Computed values

orthorhombic TiSi (space group Pnma), Mn incorporated on the Ti sublattice, rich limits from the elemental reference phases or the onset of spontaneous vacancy formation, neglecting secondary compound phases by PBEsol on r2SCAN geometries (remark: not checked against measurements) → solution energy (Ti-rich, Mn from bulk Mn) 1.87 eV, solution energy (Si-rich, Mn from bulk Mn) 0.16 eV
amorphous InGaZnO4, hydroxyl's H at interstitial H (charge +1) by HSE06 on r2SCAN geometries (remark: such values missed their lab check, which had only other elements; a learned potential made the glass; some sites aren't minima in HSE06; some sites include a lasting rearrangement of the glass) → size of the quadrupole coupling C_Q of ²H (mean over 66 sites) 0.241 MHz, size of the quadrupole coupling C_Q of ²H (lowest of 66 sites) 0.116 MHz, size of the quadrupole coupling C_Q of ²H (highest of 66 sites) 0.313 MHz, scatter (1σ) of the size of the quadrupole coupling C_Q of ²H (over 66 sites) 0.041 MHz